A Si-on-Al substitution (Si_Al) in TiAl2MgO6 in R3 (at (0, 0, 0.21) on Wyckoff site 3a, growth optimized to form this defect) was studied in r2SCAN with HSE06 band edges, where its formation energy at the VBM for charge state +1 equals -2.95 eV and its formation energy at the VBM for charge state 0 equals 1.44 eV.

Within r2SCAN+U, the (11-20) facet of SrNiO3 (strontium nickelate) in P63mc (outermost layer O, subsurface SrNiO) is found to have a calculated Eg(surface) of 1.23 eV.

Within r2SCAN with HSE06 band edges, a Se vacancy (V_Se) in AgTmSe2 in P212121 (at (0.23, 0.58, 0.73) on Wyckoff site 4a, growth optimized to form this defect) (remark: further charges may be stable) is found to have a defect formation enthalpy with the Fermi energy at midgap of 2.47 eV.

Within r2SCAN meta-GGA, an oxygen divacancy (V_O–V_O) in alpha-quartz silicon dioxide (remark: v_O–v_O(+2) may not be converged) is found to have a (2+/0) CTL above the VBM of 1.99 eV.